At the GGA-PBEsol level, an As dopant on a Si site (As_{Si}) in CoNi3Si8 (Pm-3m) (6.25% As) shows a density of states N(E) averaged over approximately EF ± 0.4 eV of 0.241 states/eV per atom.
According to WC, TaTiMo10 (I4/mmm) has a density of states N(E) averaged over approximately EF ± 0.4 eV of 0.583 states/eV per atom.
At the r²SCAN level, ScGa2 (Fd-3m) shows a density of states N(E) averaged over approximately EF ± 0.4 eV of 0.416 states/eV per atom.
At the r2SCAN+SOC level, a Ga dopant on an Al site (Ga_{Al}) in HfNbAlC (P-3m1) (1 in 8) shows a density of states N(E) averaged over approximately EF ± 0.4 eV of 0.326 states/eV per atom.
According to GGA-PBEsol, TaMoCN (P3m1) has a density of states N(E) averaged over approximately EF ± 0.4 eV of 0.329 states/eV per atom.
According to GGA-PBEsol, a Zr dopant on a Hf site (Zr_{Hf}) (next to 6 N) in TiHfCN (R3m) (25% Zr) has a density of states N(E) averaged over approximately EF ± 0.4 eV of 0.278 states/eV per atom.
According to LDA, neutral H at an interstitial site (H_{i}) in TaWMo2Se8 (P-6m2) (36-atom cell) has a density of states N(E) averaged over approximately EF ± 0.4 eV of 0.297 states/eV per atom.
At the GGA-PBEsol level, an In dopant on a Si site (In_{Si}) (site 4 of 4) in MoSi2C3 (P3m1) (25% In) shows a density of states N(E) averaged over approximately EF ± 0.4 eV of 0.352 states/eV per atom.